We ran rSCAN on Ga3Sb2As [I-4m2, #119] and found that its heat of formation is -0.29 eV per atom.